Relaxed structures from a DFT study of Ga on Al's site next to La on Al's site in Al2O3 (R-3c)

They can include metastable forms, forms that only their symmetry keeps from distorting, and reference structures, such as a clean host or a free molecule. Many lattices were held, and may come from another functional. Learned potentials proposed many of the starting structures, and made any amorphous part.

A supercell with the defect (74 Al, 1 Ga, 1 La and 114 O atoms, charge +1, net moment 1 μB), relaxed in HSE06:
190
Lattice="4.7596 10.9917 -4.3321 7.1393 -9.6178 -4.3321 -11.8989 -1.374 -4.3321" pbc="T T T"
Al 0.012 -0.003 -11.085
Al 0.016 -2.765 -10.62
Al -2.367 1.369 -10.607
Al 2.382 1.372 -10.577
O -3.136 -5.406 -9.755
O -0.919 -4.142 -9.77
O -3.101 -2.9 -9.797
O 1.652 -2.851 -9.755
O -0.674 -1.273 -9.777
O 4.036 -1.255 -9.754
O -3.215 -0.064 -9.826
O 6.217 0.004 -9.762
O -3.092 2.884 -9.771
O -3.1 5.398 -9.759
O 1.464 0.003 -9.742
O -0.721 1.26 -9.745
O 4.036 1.264 -9.748
O 1.653 2.852 -9.736
O -0.92 4.114 -9.741
Al -2.29 -1.423 -9.032
Al -4.746 2.812 -8.952
Al -4.793 -5.525 -8.904
Al 0.005 -5.499 -8.905
Al 2.387 -1.37 -8.911
Al 7.135 -1.368 -8.912
Al 4.762 2.746 -8.897
Al 0.008 2.751 -8.901
Al -2.391 6.874 -8.898
Al -2.419 -4.22 -8.487
Al -4.769 -8.259 -8.421
Al 2.388 -4.119 -8.43
Al 0.01 0.014 -8.425
Al 4.765 0.006 -8.418
Al 9.507 0.008 -8.422
Al -2.38 4.149 -8.423
Al 2.389 4.107 -8.417
Al -4.761 8.26 -8.427
La -4.703 -0.073 -7.886
O -1.524 -2.755 -7.754
O -3.839 -9.622 -7.579
O -6.411 -8.36 -7.586
O -1.665 -8.356 -7.564
O -4.038 -6.796 -7.571
O 0.729 -6.77 -7.603
O -6.225 -5.503 -7.58
O -1.46 -5.519 -7.59
O 3.298 -5.486 -7.572
O -4.03 -4.331 -7.573
O 0.73 -4.242 -7.583
O 5.486 -4.23 -7.58
O -6.373 -2.616 -7.595
O 3.097 -2.634 -7.585
O 7.862 -2.64 -7.597
O 0.913 -1.378 -7.58
O 5.669 -1.395 -7.608
O 10.442 -1.367 -7.595
O -6.821 -0.097 -7.57
O -1.676 -0.097 -7.604
O 3.107 -0.116 -7.583
O 7.856 -0.117 -7.594
O 0.732 1.49 -7.574
O 5.49 1.491 -7.581
O 10.272 1.486 -7.608
O -3.82 1.849 -7.561
O -6.202 2.743 -7.588
O 3.305 2.748 -7.582
O 8.069 2.737 -7.585
O -1.395 2.809 -7.573
O 0.755 4.022 -7.569
O 5.479 4.022 -7.598
O -4.043 4.146 -7.605
O -6.416 5.618 -7.587
O -1.646 5.628 -7.579
O 3.117 5.603 -7.579
O -3.826 6.911 -7.581
O -6.406 8.13 -7.596
O -1.638 8.159 -7.605
O -4.036 9.733 -7.572
O -3.455 -1.879 -7.543
O 0.93 6.85 -7.547
Al 9.514 -2.743 -6.78
Al -7.147 -6.877 -6.744
Al -2.384 -6.884 -6.728
Al 2.372 -6.859 -6.733
Al -4.769 -2.923 -6.676
Al 0.085 -2.774 -6.698
Al 4.75 -2.755 -6.749
Al -7.233 1.441 -6.711
Al 2.385 1.376 -6.741
Al 7.137 1.37 -6.677
Al -2.267 1.479 -6.717
Al 0 5.493 -6.726
Al 4.763 5.494 -6.739
Al -4.757 5.559 -6.747
Al -2.388 9.622 -6.734
Al -4.753 -5.564 -6.253
Al -0.009 -5.511 -6.258
Al -7.237 -1.369 -6.267
Al 2.379 -1.367 -6.265
Al 7.118 -1.388 -6.286
Al -9.564 2.749 -6.263
Al -4.718 2.845 -6.261
Al 0.041 2.782 -6.253
Al 4.77 2.757 -6.261
Al -2.372 6.879 -6.253
Al 7.149 6.874 -6.264
Al 2.378 -9.609 -6.237
Al 4.751 -5.5 -6.249
Al 2.377 6.868 -6.236
Ga -2.35 -1.356 -6.038
O -5.448 -1.435 -5.55
O 6.341 0.06 -5.477
O -3.2 0.193 -5.478
O -5.661 1.359 -5.511
O 6.421 2.708 -5.461
O 4.03 -9.728 -5.429
O 1.645 -8.131 -5.421
O 6.4 -8.138 -5.425
O -0.922 -6.875 -5.418
O 3.829 -6.875 -5.417
O -3.104 -5.628 -5.406
O 1.643 -5.61 -5.424
O 6.396 -5.62 -5.407
O -5.489 -4.042 -5.399
O -0.731 -4.005 -5.425
O 4.03 -4.016 -5.416
O 1.475 -2.756 -5.409
O 6.212 -2.762 -5.417
O -8.066 -2.75 -5.417
O -10.258 -1.488 -5.407
O -0.647 -1.501 -5.408
O 4.014 -1.509 -5.426
O -7.903 0.122 -5.365
O 1.64 0.113 -5.424
O -10.459 1.37 -5.409
O -0.917 1.383 -5.414
O 3.806 1.376 -5.44
O -7.889 2.642 -5.413
O 1.652 2.641 -5.405
O -3.08 2.686 -5.366
O -0.72 4.246 -5.407
O 4.03 4.238 -5.411
O -5.49 4.256 -5.409
O -3.299 5.52 -5.405
O 1.461 5.497 -5.402
O 6.209 5.523 -5.427
O -0.727 6.765 -5.422
O 4.028 6.763 -5.416
O 1.647 8.363 -5.424
O 6.409 8.354 -5.423
O 3.83 9.621 -5.429
O -3.32 -2.83 -5.324
Al 4.753 -8.246 -4.573
Al 2.388 -4.14 -4.573
Al -9.546 0 -4.553
Al 4.691 -0.017 -4.629
Al 2.376 4.127 -4.57
Al -2.367 4.161 -4.554
Al 4.756 8.252 -4.586
Al -2.361 -4.175 -4.533
Al -4.805 0.022 -4.531
Al 0.024 0.024 -4.547
Al 2.379 -6.885 -4.083
Al 0.009 -2.766 -4.058
Al 4.759 -2.752 -4.1
Al -7.181 1.37 -4.078
Al -2.392 1.428 -4.065
Al 2.375 1.372 -4.085
Al -0.001 5.501 -4.09
Al 4.76 5.5 -4.096
Al -4.736 -2.779 -4.037
O 3.103 -5.39 -3.255
O 0.925 -4.126 -3.252
O 3.11 -2.871 -3.25
O -4.034 -1.252 -3.275
O 3.207 -0.079 -3.275
O -6.223 0.005 -3.268
O -1.488 -0.001 -3.294
O -4.046 1.27 -3.254
O 3.107 5.386 -3.251
O -1.649 -2.861 -3.25
O 0.699 -1.267 -3.239
O 0.715 1.261 -3.247
O -1.648 2.873 -3.23
O 3.046 2.888 -3.237
O 0.899 4.131 -3.24
Al -2.38 -1.372 -2.4
Al 2.341 -1.407 -2.409
Al -0.008 2.75 -2.398
Al -0.003 0.002 -1.913
